Computed values

At the optB88-vdW//r2SCAN+rVV10 level, the reaction O-H* + Hf(NMe2)4 → O-Hf(NMe2)3* + HNMe2 (Hf(NMe2)4 = tetrakis(dimethylamido)hafnium) at a full inhibitor layer of bis(dimethylamino)dimethylsilane (bound by SiMe2(NMe2)2 + H* → SiC4H12N* + C2H7N; 1.7 per nm²), less one molecule per cell, on a-HfO2 with a surface OH coverage of 6.7 per nm² (in-plane cell area 1.19 nm²) (remark: not checked against measurements; one patch of a glass that a learned potential made; other bonds change too) shows a transition-state energy (relative to the separated reactants) of -1.77 eV, a shift of the transition-state energy by the inhibitor (inhibited less uninhibited surface, each at its best site) of 0.25 eV, a reaction energy (from the separated reactants to the adsorbed products) of -2.17 eV and a reaction energy (from the separated reactants to the separated products) of -2.05 eV.